ordered NbCo2Al0.5Ga0.5 [I-4m2]; PET-OMat-S (machine-learned potential); shear modulus (Hill average): 68.22 GPa; Young's modulus (Hill average): 182.1 GPa; highest zone-centre vibration of the computed cell: 343.3 cm⁻¹; energy relative to the P4/mmm order with 100% unlike pairs: 115.2 meV/atom; Poisson's ratio (Hill average): 0.335; longitudinal speed of sound in a polycrystal: 5.792 km/s
AgHfLaN [Cmcm]; SevenNet-l3i5 (machine-learned potential); shear modulus (Hill average): 23.67 GPa; Young's modulus (Hill average): 64.65 GPa; Poisson's ratio (Hill average): 0.366; longitudinal speed of sound in a polycrystal: 3.472 km/s; transverse speed of sound in a polycrystal: 1.597 km/s; elastic Debye temperature: 198.5 K
Co3Mn4Ni [Amm2]; PET-OMat-S (machine-learned potential); shear modulus (Hill average): 71.68 GPa; Young's modulus (Hill average): 187.5 GPa; Poisson's ratio (Hill average): 0.308; longitudinal speed of sound in a polycrystal: 5.387 km/s; transverse speed of sound in a polycrystal: 2.840 km/s; elastic Debye temperature: 429.9 K
SrLa3Mg4 [P4/mmm]; PET-OMat-S (machine-learned potential); shear modulus (Hill average): 14.75 GPa; Young's modulus (Hill average): 37.84 GPa; elastic constant C11: 60.42 GPa; elastic constant C12: 1.79 GPa; elastic constant C13: 25.19 GPa; elastic constant C33: 35.96 GPa
PtW8 [I4/mmm]; PET-MAD-S 1.6 (machine-learned potential); shear modulus (Hill average): 110.3 GPa; Young's modulus (Hill average): 289.1 GPa; elastic constant C11: 352.6 GPa; elastic constant C12: 228.4 GPa; elastic constant C13: 178.7 GPa; elastic constant C33: 419.9 GPa
Fe11Si5 [Pm-3m]; MACE-MPA-0 (machine-learned potential); shear modulus (Hill average): 98.68 GPa; Young's modulus (Hill average): 256.0 GPa; elastic constant C11: 295.3 GPa; elastic constant C12: 167.7 GPa; elastic constant C44: 132.2 GPa; Poisson's ratio (Hill average): 0.297
CdMg2Ni [Fm-3m], at the lattice parameters of Mg2NiCu; MACE-MPA-0 (machine-learned potential); shear modulus (Hill average): 41.11 GPa; Young's modulus (Hill average): 111.2 GPa; elastic constant C11: 146.9 GPa; elastic constant C12: 114.8 GPa; elastic constant C44: 75.58 GPa; Poisson's ratio (Hill average): 0.352
CoNbRu3Ti3 [P4mm]; DFT (PBEsol); shear modulus (Hill average): 89.45 GPa; Young's modulus (Hill average): 236.6 GPa; elastic constant C11: 369.6 GPa; elastic constant C12: 127.5 GPa; elastic constant C13: 168.3 GPa; elastic constant C33: 333.2 GPa
ordered BaMo0.5W0.5O3 [Fm-3m]; MACE-MPA-0 (machine-learned potential); shear modulus (Hill average): 50.48 GPa; Young's modulus (Hill average): 135.3 GPa; elastic constant C11: 202.9 GPa; elastic constant C12: 110.2 GPa; elastic constant C44: 53.45 GPa; Poisson's ratio (Hill average): 0.340
Ag9FeZn2 [P4/mmm]; PET-OMat-S (machine-learned potential); shear modulus (Hill average): 22.22 GPa; Young's modulus (Hill average): 61.63 GPa; elastic constant C11: 105.1 GPa; elastic constant C12: 81.81 GPa; elastic constant C13: 85.01 GPa; elastic constant C33: 103.9 GPa
MgPb5Se3Te3 [P3m1]; MACE-MPA-0 (machine-learned potential); shear modulus (Hill average): 19.87 GPa; Young's modulus (Hill average): 51.43 GPa; elastic constant C11: 63.99 GPa; elastic constant C12: 27.84 GPa; elastic constant C13: 32.22 GPa; elastic constant C33: 62.00 GPa
BaFeP2Pd [F222], at the lattice parameters of BaFeNiP2; DFT (PBEsol) (remark: doubtful: the cells may be in different spin or electronic states, so their differences needn't come from the stated change); shear modulus (Hill average): 60.04 GPa; Young's modulus (Hill average): 153.7 GPa
Co7Ti2 [Fmmm]; PET-OMat-S (machine-learned potential); shear modulus (Hill average): 75.20 GPa; Young's modulus (Hill average): 196.6 GPa; Poisson's ratio (Hill average): 0.307; longitudinal speed of sound in a polycrystal: 5.848 km/s; transverse speed of sound in a polycrystal: 3.084 km/s; elastic Debye temperature: 450.1 K
BaCuZn2 [R3m]; MACE-MPA-0 (machine-learned potential); shear modulus (Hill average): 18.35 GPa; Young's modulus (Hill average): 47.60 GPa; energy relative to the Cmcm structure: 1.09 meV/atom; Poisson's ratio (Hill average): 0.297; longitudinal speed of sound in a polycrystal: 3.352 km/s; transverse speed of sound in a polycrystal: 1.801 km/s
chalcopyrite AgAlTe2; DFT-LDA; shear modulus (Hill average): 18.37 GPa; Young's modulus (Hill average): 49.85 GPa; elastic constant C11: 75.08 GPa; elastic constant C12: 50.67 GPa; elastic constant C13: 50.44 GPa
AuV4 [Fmmm]; PET-OMat-S (machine-learned potential); shear modulus (Hill average): 33.50 GPa; Young's modulus (Hill average): 94.31 GPa; Poisson's ratio (Hill average): 0.408; longitudinal speed of sound in a polycrystal: 4.822 km/s; transverse speed of sound in a polycrystal: 1.903 km/s; elastic Debye temperature: 264.0 K
AsCaIn2 [P4/mmm]; PET-MAD-S 1.6 (machine-learned potential); shear modulus (Hill average): 15.07 GPa; Young's modulus (Hill average): 40.30 GPa; elastic constant C11: 71.20 GPa; elastic constant C12: 39.07 GPa; elastic constant C13: 29.20 GPa; elastic constant C33: 47.50 GPa
CuLuO2 [P63/mmc]; r2SCAN meta-GGA; shear modulus (Hill average): 40.43 GPa; Young's modulus (Hill average): 110.6 GPa; elastic constant C11: 209.0 GPa; elastic constant C12: 71.11 GPa; elastic constant C13: 101.2 GPa
Cu6NbPS8 [P-4m2]; SevenNet-l3i5 (machine-learned potential); shear modulus (Hill average): 12.24 GPa; Young's modulus (Hill average): 32.13 GPa; elastic constant C11: 46.44 GPa; elastic constant C12: 24.75 GPa; elastic constant C13: 17.65 GPa; elastic constant C33: 44.88 GPa
CaCs2O4Sn [P-1], ordered variant in P-1; SevenNet-l3i5 (machine-learned potential); shear modulus (Hill average): 36.07 GPa; Young's modulus (Hill average): 92.35 GPa; highest zone-centre vibration of the computed cell: 494.2 cm⁻¹; energy relative to the P2/m order: -13.10 meV/atom; Poisson's ratio (Hill average): 0.280; longitudinal speed of sound in a polycrystal: 4.584 km/s
Fe4GaTi3 [P4/mmm]; PET-OMat-S (machine-learned potential); shear modulus (Hill average): 94.68 GPa; Young's modulus (Hill average): 240.1 GPa; elastic constant C11: 320.5 GPa; elastic constant C12: 98.55 GPa; elastic constant C13: 94.15 GPa; elastic constant C33: 339.0 GPa
Sr3HfGeO7 [I4mm]; MACE-MPA-0+D3(BJ) (machine-learned potential); shear modulus (Hill average): 83.94 GPa; Young's modulus (Hill average): 210.0 GPa; elastic constant C11: 269.6 GPa; elastic constant C12: 60.66 GPa; elastic constant C13: 83.80 GPa; elastic constant C33: 271.4 GPa
Ga5Mn3 [Pmmm]; SevenNet-l3i5 (machine-learned potential); shear modulus (Hill average): 21.98 GPa; Young's modulus (Hill average): 59.53 GPa; Poisson's ratio (Hill average): 0.354; longitudinal speed of sound in a polycrystal: 3.598 km/s; transverse speed of sound in a polycrystal: 1.709 km/s; elastic Debye temperature: 236.6 K
B2CoFe [P1]; PET-OMat-S (machine-learned potential); shear modulus (Hill average): 130.9 GPa; Young's modulus (Hill average): 339.5 GPa; highest zone-centre vibration of the computed cell: 702.8 cm⁻¹; energy relative to the Amm2 order: 4.696 meV/atom; Poisson's ratio (Hill average): 0.296; longitudinal speed of sound in a polycrystal: 7.923 km/s
ordered Hf0.5Ti0.5NiGe2 [P4mm]; MACE-MPA-0 (machine-learned potential); shear modulus (Hill average): 65.60 GPa; Young's modulus (Hill average): 167.1 GPa; elastic constant C11: 201.5 GPa; elastic constant C12: 92.12 GPa; elastic constant C13: 97.22 GPa; elastic constant C33: 144.7 GPa
CNNaO [Cmcm], at the lattice parameters of AgNCO; r2SCAN+rVV10; shear modulus (Hill average): 14.90 GPa; Young's modulus (Hill average): 37.56 GPa; Poisson's ratio (Hill average): 0.260
B4P3Sb [Amm2]; SevenNet-l3i5 (machine-learned potential); shear modulus (Hill average): 93.39 GPa; Young's modulus (Hill average): 240.2 GPa; Poisson's ratio (Hill average): 0.286; Vickers hardness (empirical estimate): 14.10 GPa; longitudinal speed of sound in a polycrystal: 8.752 km/s; transverse speed of sound in a polycrystal: 4.791 km/s
Cr3Ge2V3 [R32]; MACE-MPA-0 (machine-learned potential); shear modulus (Hill average): 110.9 GPa; Young's modulus (Hill average): 280.8 GPa; elastic constant C11: 340.7 GPa; elastic constant C12: 121.8 GPa; elastic constant C13: 134.2 GPa; elastic constant C33: 337.8 GPa
Au2BiCs4P [Amm2]; DFT (PBEsol); shear modulus (Hill average): 4.94 GPa; Young's modulus (Hill average): 13.43 GPa; Poisson's ratio (Hill average): 0.359; longitudinal speed of sound in a polycrystal: 1.883 km/s; transverse speed of sound in a polycrystal: 0.883 km/s
CuO7Y4 [C2/m]; MACE-MPA-0 (machine-learned potential); shear modulus (Hill average): 46.46 GPa; Young's modulus (Hill average): 125.2 GPa; Poisson's ratio (Hill average): 0.347; longitudinal speed of sound in a polycrystal: 5.999 km/s; transverse speed of sound in a polycrystal: 2.900 km/s; elastic Debye temperature: 409.5 K
LuNa2ScTe4 [P2/m]; r2SCAN meta-GGA; shear modulus (Hill average): 22.38 GPa; Young's modulus (Hill average): 55.25 GPa; Poisson's ratio (Hill average): 0.234; longitudinal speed of sound in a polycrystal: 3.455 km/s; transverse speed of sound in a polycrystal: 2.035 km/s
Cd2O4Pb [Pbam]; SevenNet-l3i5 (machine-learned potential); shear modulus (Hill average): 33.46 GPa; Young's modulus (Hill average): 91.05 GPa; Poisson's ratio (Hill average): 0.360; longitudinal speed of sound in a polycrystal: 4.291 km/s; transverse speed of sound in a polycrystal: 2.004 km/s; elastic Debye temperature: 277.9 K